DFT results

Crystal; Space group; Case; Theory; Remark; Result
PdPtGe; P6₃mc; -; PET-OMAD-S (machine-learned potential); without LO-TO splitting; highest zone-center phonon 231 cm-1
SnPb₅S₃Se₃; Cm; -; r2SCAN meta-GGA; -; volume 27.8 Å³/atom
VRh2Ga; I4/mmm; neutral V vacancy, 32-atom cell; PBEsol+DMFT; -; "largest lasting moment of a d shell in the paramagnet 0.421 μB; largest instantaneous moment of a d shell 1.826 μB"
NbSe₂ (niobium diselenide); P6₃/mmc; In atom occupying a Nb lattice site (site 2 of 2), 1/12 substitution; SevenNet-l3i5 (machine-learned potential); doubtful: it includes the strain energy of another functional's geometry; substitution energy 2.17 eV
Au3Cu13; Amm2; -; TM; -; density of states within about 0.4 eV of the Fermi level 0.297 states/eV per atom
HfTaAu(100) surface; P4/nmm; 10.3 Å slab; DFT (PBEsol); -; density of states within about 0.2 eV of the Fermi level 0.847 states/eV per atom
Rb2MoWBr12; R-3m; -; PET-OMat-S (machine-learned potential); -; energy of mixing from RbWBr6 and RbMoBr6 in the R-3m structure -4.888 meV/atom
MnAu₂Ga; Pmmm; neutral Ga antisite on the Mn site, 32-site supercell; r2SCAN meta-GGA; -; "mean outward shift of the defect site's first shell of neighbours 0.016 Å; largest shift of a host atom 0.090 Å"
MgLa₂Ga₂; -; (100) slab, ca. 8 Å thick, in the ordered crystal's own setting, outermost Ga sites occupied by Al; r2SCAN meta-GGA; -; density of states within about 0.2 eV of the Fermi level 1.202 states/eV per atom
Ba₂CoB₂O₆(100) surface; C2/m; 12.5 Å slab; HSE06 hybrid DFT; not the ground state; electron affinity 0.68 eV
Rh₃Al; I4/mmm; Ge atom occupying an Al lattice site, 1/8 substitution; r2SCAN meta-GGA; -; "lattice constant a 3.844 Å; lattice constant c 7.408 Å; mean distance from the doped site to its 12 nearest neighbours 2.692 Å; change in volume per atom 0.130 %"
CeCu₂Si₂; -; (100) slab, slab thickness of about 8 Å; HSE06 hybrid DFT; -; theoretical band gap 0.00 eV
Y₃AlN; Pm-3m; Sn atom occupying an Al lattice site, 1/8 substitution; r²SCAN+SOC; -; density of states within about 0.4 eV of the Fermi level 0.412 states/eV per atom
SnSi₂As₄; P-42m; Al atom occupying a Sn lattice site, 1/4 substitution; HSE06 hybrid DFT; -; "theoretical widest gap near the Fermi level 0.397 eV; theoretical gap between filled and empty levels 0.000 eV"
SrRu₂SiP; I4mm; Cu atom occupying a Ru lattice site, 1/10 substitution; DFT (PBEsol); -; substitution energy 1.09 eV
ZnGa₄As₄S(11-20) surface; R3m; 6.0 Å slab; mBEEF; -; ionization potential 5.53 eV